Task: estimate the LAK on r²SCAN geometries result for N-doped Ge (Fd-3m, 8.1×10²⁰ cm⁻³, 1.85 at.% substitutional N) (periodic array of neutral dopants, at the undoped r2SCAN lattice, no spin-orbit coupling, conduction band edge taken at L) (remark: not checked against measurements; the conduction band edge is ill-defined).
Answer: doping-induced shift of the lowest level of the split conduction band edge -0.793 eV, fraction of conduction-band-edge spectral weight in the lowest of the split levels 27 %, energy shift on doping of the second-lowest component of the split conduction band minimum 0.203 eV and CB-edge spectral weight in the 2nd-lowest split level 70 %

Task: estimate the transition-state theory on optB88-vdW//r²SCAN+rVV10 result for the reaction O-H* + SiH2(NEt2)2 → O-SiH(NEt2)2* + H2 (SiH2(NEt2)2 = bis(diethylamino)silane) on amorphous SiO2 with 4.1 OH per nm² (1.45 nm² cell, gas at 10 Pa) (remark: r2SCAN+rVV10 missed its lab check on sticking probabilities; one patch of a glass that a learned potential made; the adsorbed and transition states count from slightly different forms of the surface; the slab has a lower form; with estimated vibrations).
Answer: log10(k/s⁻¹) from the adsorbed state at 250 °C -2.4

Task: estimate the r2SCAN result for an O atom (neighbours Ga at 1.91 Å (which has 4 O), Ga at 1.98 Å (4 O), Zn at 2.15 Å (4 O), In at 2.20 Å (5 O); 3.62 Å from the defect) at an O vacancy holding one H (charge +1; as H on metal; the missing O was bonded to 1 In, 1 Ga and 2 Zn; nearest metals Ga at 1.9 Å, Zn at 2.3 Å, Zn at 2.4 Å, In at 2.5 Å and Zn at 3.2 Å) in a-InGaZnO$_4$ (remark: not checked against measurements; a learned potential made the glass; without the cell's charged background, about 0.2 eV higher per unit of positive charge; with the core hole its sign may differ).
Answer: O 1s binding energy shift without final-state effects, relative to the O average in the defect-free film 1.02 eV and O 1s binding energy shift in the initial-state approximation, relative to the same atom without the defect 0.62 eV

Task: estimate the r2SCAN result for t-phase HfO$_2$ (P42/nmc) with 6.25% Mg (cation-site basis) and 3.12% compensating O vacancies (O-site basis) (clamped to the polar phase's (111) plane at +2% biaxial strain, in its own lowest orientation, one quasi-random Hf30Mg2O62 cell) (remark: the same calculation in r2SCAN+rVV10 missed its lab check; the tetragonal cell is distorted, and is tetragonal only on average).
Answer: mean static dielectric constant at fixed strain 29.0, static ε^S$_{33}$ in the film frame, fourfold axis at ~55° to the film normal 24.3, smallest principal component of the clamped static dielectric tensor 19.6, intermediate principal static κ at fixed strain 30.2 and largest principal static ε$_r$ at constant strain 37.1

Task: estimate the HSE06 on r²SCAN+rVV10 geometries result for C on the N site at the 180° domain boundary on the (21-30) plane in wurtzite AlN (an IDB* with a kink every 2½ cells, whose step moves those kinks, charge -1, one defect per 82 Å² of wall) (remark: not checked against measurements; uncorrected for its images' field, which can attract the wall).
Answer: E$_a$ for the wall step through the defect, easier direction 0.866 eV, energy barrier for the DW to step through the point defect, hard direction of motion 0.866 eV, overall energy barrier for the domain wall to pass the defect, easier direction 1.087 eV and highest overall energy barrier for domain-wall motion past the defect in the harder direction 1.098 eV

Task: estimate the r2SCAN result for a Zn atom (bonded to 4 O; 3.74 Å from the defect) at interstitial H (charge -1; as H on metal; nearest metals Zn at 1.7 Å, Zn at 1.9 Å, Zn at 2.3 Å, Zn at 2.8 Å and Zn at 3.0 Å) in amorphous gallium-zinc oxide (1:1 Ga:Zn) (remark: not checked against measurements; a learned potential made the glass; usually not the lowest form at this charge; includes a lasting rearrangement of the glass; without the cell's charged background, about 0.2 eV higher per unit of positive charge; with the core hole its sign may differ).
Answer: Zn 1s binding energy shift without final-state effects, relative to the Zn average in the defect-free film -0.24 eV and Zn 1s binding energy shift in the initial-state approximation, relative to the same atom without the defect -0.05 eV

Task: estimate the r2SCAN result for Na_Ti substitutional defect in amorphous Ti$_{42}$C$_{17}$N$_{41}$ (mean over sites) (remark: not checked against measurements; a learned potential made the glass; only 1 site gave a value; sites were chosen for an easy hop of the host's atom).
Answer: migration barrier into a neighboring Ti vacancy 1.20 eV and relative activation energy for vacancy hopping vs Ti (barrier difference less binding) -0.28 eV

Task: estimate the RPBE on r²SCAN geometries result for an extra Ti atom in amorphous Ta50Si20N30 (relaxed from the largest voids, mean over sites) (remark: not checked against measurements; a learned potential made the glass).
Answer: E$_{sol}$ (ref. bulk Ti) -0.97 eV

Q: What does HSE06 + Boltzmann transport with a constant mean free path give for BaMg4Ge3 (space group P4/mmm) (r2SCAN structure) (remark: the same calculation in r2SCAN missed its lab check; its Fermi surface is small, so slight doping could change this greatly; the mean Hall coefficient's sign depends on the scattering that is assumed)?
A: The ordinary Hall effect (OHE) coefficient in a weak a-axis magnetic field at 295 K (negative for electrons) is 195 ×10⁻¹⁰ m³/C, the ordinary weak-field Hall coefficient at 295 K with the field along the c axis (negative for electron-like carriers) is -82.3 ×10⁻¹⁰ m³/C and the orientation-averaged normal Hall coefficient at 295 K (low field, negative for n-type conduction) is 103 ×10⁻¹⁰ m³/C.

Q: What does r²SCAN+rVV10 give for lone Hf atom on a substrate-free pristine 1H-MoSe$_2$ single layer (remark: this method missed its lab check; the top is a crossing of two electronic states; a lower path may be missing; the highest hop lies on one face, not in the crossing)?
A: The ΔE$_{TS}$ for atom permeation, referenced to the gas-phase atom is -2.01 eV and the energy of the penetration transition state referenced to bulk Hf is 4.67 eV.

Q: What does HSE06 give for a Cu-for-B substitution in c-boron arsenide (q = -2)?
A: The on-site IFC of Cu (isotropic) is 14.2 eV/Å².

Task: estimate the r²SCAN+rVV10 result for an isolated Ti adatom on free-standing 1H-phase monolayer MoS$_2$ with one S vacancy in the top surface, strained biaxially by +6% (tensile) (where it lands from below) (remark: this method missed its lab check).
Answer: height relative to the layer mid-plane (negative below) -1.38 Å

Task: estimate the LDA result for w-Al$_{0.75}$Sc$_{0.25}$N with 4.17% P on the anion sublattice (stress-free, one quasi-random Al36Sc12P2N46 cell).
Answer: static relative permittivity ε$_r$ normal to c at constant strain 10.05 and ε$_∥$(0) for E ∥ c at fixed strain 13.23

Task: estimate the PBEsol on r²SCAN+rVV10 geometries result for a shorted metal-ferroelectric-metal structure of Pca2_1 Hf$_{0.5}$Zr$_{0.5}$O$_2$(001) with Ti-terminated TiN(111) as top and bottom electrodes (8 cation planes thick, ordered alloy, rock-salt TiN strained to fit the film, abrupt single-domain model, polarization counted from cubic fluorite, with 1/2 O added for each outermost cation at its top interface) (remark: not checked against measurements; such voltages were far off in lab checks, mostly with the wrong sign).
Answer: internal bias voltage at zero displacement field (top minus bottom electron barrier height) -0.13 V

Task: estimate the r²SCAN + Landauer transport result for the Σ3 (11-1)/(-1-15)[1-10] asymmetric tilt grain boundary in CsCl-type IrAl (remark: this method missed its lab check on pure metals' clean boundaries; may not be converged).
Answer: AR 8.67 fΩ m², average reflection probability R for electrons incident from the (11-1) grain 72.8 %, average reflection probability R for electrons incident from the (-1-15) grain 73.3 % and Landauer–Büttiker conductance per unit area 0.08433 ×10¹⁵ S/m²

Q: What does r²SCAN+rVV10 give for polar orthorhombic (Pca21) ZrO$_2$ with Ca on 3.12% of the cation sites and compensating vacancies on 1.56% of the O sites (stress-free, one quasi-random Zr31CaO63 cell)?
A: The volume per cation is 34.07 Å³ and the mean displacement of the anions along the polar axis from the cubic fluorite positions is 0.276 Å.

Task: estimate the r2SCAN result for a Ga atom (bonded to 4 O; 3.75 Å from the defect) at an O vacancy holding two H (charge +2; as one H on metal and a hydroxyl; the missing O was bonded to 3 In and 1 Ga; nearest metals Ga at 1.7 Å, In at 2.3 Å, In at 2.6 Å, In at 2.9 Å and In at 3.3 Å) in amorphous In-Ga-Zn-O (In:Ga:Zn = 3:1:1) (remark: such values missed their lab check; a learned potential made the glass).
Answer: ⁷¹Ga C_Q 14.4 MHz and quadrupolar asymmetry parameter η$_Q$ 0.40

Task: estimate the HSE06 + Boltzmann transport with a constant relaxation time result for TaFeP (space group Pnma) (r2SCAN structure, axes b < a < c) (remark: the same calculation in r2SCAN missed its lab check on Hall coefficients for a constant mean free path).
Answer: ordinary Hall effect (OHE) coefficient in a weak a-axis magnetic field at 295 K (negative for electrons) -8.47 ×10⁻¹⁰ m³/C, ordinary low-field Hall coefficient R$_H$ for B ∥ b at 295 K (negative for electrons) 5.38 ×10⁻¹⁰ m³/C, ordinary weak-field Hall coefficient at 295 K with the field along the c axis (negative for electron-like carriers) -5.67 ×10⁻¹⁰ m³/C and orientation-averaged normal Hall coefficient at 295 K (low field, negative for n-type conduction) -2.92 ×10⁻¹⁰ m³/C

Q: What does r²SCAN+rVV10 with spin–orbit coupling give for an adatom of Ti on free-standing monolayer 2H-WSe2 (remark: such values missed their lab check)?
A: The E(2+/+) - E$_{VBM}$ is -0.47 eV, the E$_{CBM}$ - E(2+/+) is 1.88 eV and the ε(+2/+1) − E$_{vac}$ is -5.56 eV.

Task: estimate the ωB97M-V//r²SCAN+rVV10 result for the reaction HfCl2* + F* + HCl(g) → HfCl3* + HF(g) at a top Hf atom (originally bonded to 6 F) on a-HfF$_4$ (1.39 nm² cell) (remark: not checked against measurements; a state may be metastable; one site of one small amorphous model).
Answer: reaction energy ΔE for taking up the ligand 0.43 eV

Q: What does DD-r²SCAN give for a vacancy of O in cubic Sc2O3 (space group Ia-3) (in its lowest form at each charge) (remark: not checked against measurements)?
A: The E(2+/+) - E$_{VBM}$ is 3.89 eV, the dε(+2/+1)/dP, referenced to the VBM is -15 meV/GPa and the d[E$_C$ − ε(+2/+1)]/dP is 23 meV/GPa.

Task: estimate the a collision-limit estimate on ωB97M-V//PBE0-D3(BJ) result for the gas-phase reaction [Ca(OH)2]2 → 2 Ca(OH)2 (remark: not checked against measurements).
Answer: log10 of the upper-bound first-order rate constant (s⁻¹) in the high-pressure limit at 200 °C -10.6, log10 of the upper-bound first-order rate constant (s⁻¹) in the high-pressure limit at 300 °C -5.8 and log10 of the upper-bound first-order rate constant (s⁻¹) in the high-pressure limit at 400 °C -2.4

Task: estimate the transition-state theory on r²SCAN+rVV10 result for dicarbonyl(methylcyclopentadienyl)(nitrosyl)molybdenum adsorbed on a full inhibitor layer of aniline (bound by aniline → C6H6N* + ½ H2; 2.0 per nm²), less one molecule per cell, on clean (110) facet of W (1.48 nm² cell) (remark: not checked against measurements; the adsorbed molecule has taken so much charge that it has all but reacted; with estimated vibrations).
Answer: Arrhenius parameter E$_a$ of molecular desorption at 250 °C 6.26 eV, base-10 logarithm of the Arrhenius A factor for non-dissociative desorption in s⁻¹ at 250 °C 22.1, log10 of the first-order rate constant for molecular desorption in s⁻¹ at 150 °C -52.5, log10 of the first-order rate constant for molecular desorption in s⁻¹ at 250 °C -38.2 and log10 of the first-order rate constant for molecular desorption in s⁻¹ at 350 °C -28.6

Q: What does rev-vdW-DF2 give for SiCl$_2$/NiSi(111) with mixed Ni/Si termination (remark: this method missed its lab check)?
A: The ΔE$_{ads}$ (negative for stable adsorption) is -2.40 eV and the reaction energy to form it from the gases HCl, SiH$_4$ and H$_2$ is -2.60 eV.

Q: What does rev-vdW-DF2//r²SCAN+rVV10 give for the reaction Ru(cymene)(chd) → Ru(cymene)* + chd (Ru(cymene)(chd) = (1,3-cyclohexadiene)(p-cymene)ruthenium) on amorphous HfO$_2$ film surface with an areal OH density of 6.7/nm² (1.19 nm² cell) (remark: not checked against measurements; one patch of a glass that a learned potential made)?
A: The reaction energy with the products still adsorbed, referenced to the separated reactants is 1.64 eV, the ΔE$_r$ for non-interacting reactants going to non-interacting products is 2.08 eV, the overall reaction energy, separated reactants to separated products (annealed surface) is 1.62 eV and the gaseous product desorption energy is 0.44 eV.

Task: estimate the r²SCAN with semicore states result for an O atom (bonded to 2 In and 2 Zn at 1.98 to 2.18 Å) in amorphous In-Ga-Zn oxide (In:Ga:Zn = 2:2:1) (defect-free, quenched sample 8) (remark: such values missed their lab check; a learned potential made the glass).
Answer: ¹⁷O C_Q 3.08 MHz

Q: What does r²SCAN on r²SCAN+rVV10 geometries give for an O atom (in CO; bonded to C) of reacted COS (split into CO (on Ni) and S (on Al and Ni)) on bare (110) face of NiAl (coverage 1.08 per nm²) (remark: other products may be lower)?
A: The ground-state q$_{Bader}$(O) is -1.14 e, the net Bader charge of the core-ionized oxygen atom, core-hole charge included is -0.72 e and the screening electrons gained by the adsorbate with the core hole (Bader count, which overstates charge transfer) is 0.99.

Q: What does r²SCAN+rVV10 give for one NO molecule in amorphous silicon oxycarbide with 9% C and no H (modelled as Si42C10O64) (at one cell's bottleneck, in a ring of 10 Si, 1 C and 9 O atoms, centred 2.35 Å from the nearest atom of the undisturbed glass, closest contact N to O 2.46 Å) (remark: the glass is a bond-switching model; the search can miss sites where the gas takes an electron or reacts)?
A: The jump length across the barrier is 5.2 Å, the greatest start-to-end displacement of an atom of the glass matrix in the activated hop is 0.1 Å, the single-jump E$_a$ from the less stable side (coarser settings) is 0.57 eV and the hopping barrier for that one jump from its deeper minimum, using coarser settings is 0.63 eV.

Task: estimate the LDA on PBEsol geometries result for Si randomly substituted for Ta in TaSi$_2$ (space group P6$_2$22) (5.8 per 100 lattice sites, or 17% of the Ta sites) (remark: many defects may have changed form on relaxing).
Answer: Fermi-level DOS per atom 0.31 states/(eV atom)

Task: estimate the DD-PBE0 result for O-site F in amorphous In-Ga mixed oxide ([In]:[Ga] = 1:1) (at an O site originally bonded to Ga at 1.98 Å, Ga at 2.04 Å, In at 2.16 Å, In at 2.54 Å) (remark: a learned potential made the glass; not checked against measurements; one site in one model).
Answer: reaction energy for filling the oxygen vacancy with ½F$_2$ (charge state 0 → +1, Fermi level at the CBM, negative if favorable) -4.61 eV and reaction energy for filling the oxygen vacancy with ½F$_2$ (charge state +2 → +1, Fermi level at the CBM, negative if favorable) -5.53 eV

Task: estimate the r²SCAN with half a core hole result for an O atom (neighbours Zn at 2.00 Å (which has 4 O), Zn at 2.02 Å (4 O), Zn at 2.09 Å (4 O), In at 2.20 Å (6 O); 3.44 Å from the defect) at an O vacancy (charge 0; the missing O was bonded to 1 In and 3 Zn; nearest metals In at 1.7 Å, Zn at 1.7 Å, Zn at 1.7 Å, Zn at 2.6 Å and Zn at 3.3 Å) in amorphous indium-zinc oxide (1:1 In:Zn) (1 eV broadening, energy scale calibrated to ZnO's measured peak) (remark: such values missed their lab check; a learned potential made the glass).
Answer: O K-edge absorption onset at a cross section of 0.25 Mb 531.45 eV, normalized first moment of the O K-edge XAS spectrum over 528–548 eV 538.40 eV, E$_{peak}$ (O K-edge XAS, peak 1 of 4) 533.1 eV, energy position of oxygen K-edge XANES peak 2 of 4 534.7 eV, energy of the 3rd of 4 peaks in the O K-edge XAS spectrum 536.3 eV and energy position of peak 4 of 4 in the O K-edge X-ray absorption near-edge structure 537.8 eV

Task: estimate the LAK + Boltzmann transport result for O/CoSi$_2$(111) (fluorite, Si-terminated, 4.1 O atoms/nm², random deposition + anneal) (mean of 2 samples, cut with its top layer 0.77 Å above the next (Co) layer, 147 Å² surface cell) (remark: the same calculation in r2SCAN missed its lab check on pure metals).
Answer: fraction of drift momentum lost in surface scattering, 1 - p (0 if specular) 0.780 and surface-scattering contribution to the resistivity–thickness product per surface, thick-film limit 14.85 μΩ cm nm